Simulation summary

crystal, space group, case, theory, result, experimental value
YAuGe (yttrium gold germanide), P-6m2, -, r²SCAN, compression modulus 101 GPa, -
rubidium hexachlorostannate (Rb₂SnCl₆), Fm-3m, -, r2SCAN+rVV10, compression modulus 18 GPa, -
potassium tetrachloromanganate(II) (K₂MnCl₄), Cmce, -, r2SCAN+U+rVV10, density ρ 2.38 g/cc; E_hull (compound itself excluded from the hull) 18 meV atom⁻¹, -
dinickel phosphide (Ni₂P), P-62m, -, GGA-PBE, density ρ 7.33 g/cc; E_hull (compound itself excluded from the hull) 1 meV atom⁻¹; cohesive energy Ec 4.82 eV/atom; N(EF) 0.72 per eV per atom, density 7.2 g/cm³ (pycnometry)
Ta-Ni-Ir compound TaNiIr₂, P4/mmm, -, r²SCAN, density ρ 18.44 g/cc; cohesive energy Ec 7.30 eV/atom; N(EF) 0.34 per eV per atom, -
TlCl₂ (thallium chloride), P4₂/mnm, -, r²SCAN, total magnetic moment per atom 0.00 μB/atom, -
CaLa2Cu2O6, I4/mmm, -, r²SCAN, total magnetic moment per atom 0.00 μB/atom, -
Pr-Mg-Zn compound PrMgZn₂, Fm-3m, -, r²SCAN, density ρ 5.80 g/cc; E_hull (compound itself excluded from the hull) -30 meV atom⁻¹; N(EF) 0.36 per eV per atom, -
Ca-Y-Au compound CaYAu₂, Fm-3m, -, GGA-PBE, density ρ 9.24 g/cc; E_hull (compound itself excluded from the hull) 32 meV atom⁻¹; cohesive energy Ec 3.87 eV/atom; N(EF) 0.72 per eV per atom, -
LaBiReO₅ (lanthanum bismuth rhenium oxide), C2/m, spin-restricted, r²SCAN, volume 14.8 A^3/atom, -
LiMnCrCl₆ (lithium manganese chromium chloride), R3, -, r²SCAN, volume 21.4 A^3/atom, -
SrLaCoFeO6, R3, -, HSE06, Eg^HSE06 0.91 eV, -
Bi₂O₂(SeO₃), Aem2, -, HSE06, computed E_gap 3.94 eV, -
Zr₅SiSb₃, P6₃/mcm, -, r2SCAN+rVV10, density ρ 7.54 g/cc; E_hull (compound itself excluded from the hull) -27 meV atom⁻¹; cohesive energy Ec 5.72 eV/atom; N(EF) 0.41 per eV per atom, -
Ca₂BN₂(N₃), C2/m, -, r2SCAN+rVV10, total magnetic moment per atom 0.00 μB/atom, -
Co₃Mn₇O₁₆ (cobalt manganese oxide), Pm, -, r2SCAN+U, density ρ 5.10 g/cc; E_hull (compound itself excluded from the hull) 14 meV atom⁻¹, -